α-cristobalite SiO$_2$(101) surface with 4.9 single silanol groups per nm², band of the antisymmetric C-H stretch of CH3 bonded to Si (6 modes per cell) at the reacting site before the step O-SiMe3* + AlMe3 → O-AlMe2* + SiMe4 (earlier: SiMe3(NMe2) binds at O-H and loses NMe2 as HNMe2), 1.6 nm² cell / r2SCAN+rVV10 (remark: such values missed their lab check in r2SCAN+rVV10) / harmonic wavenumber of the band's lowest mode 3089 cm-1 / harmonic wavenumber of the band's highest mode 3098 cm-1 / harmonic wavenumber (as seen by a field normal to the surface) 3097 cm-1 / harmonic wavenumber (as seen by a field parallel to the surface) 3091 cm-1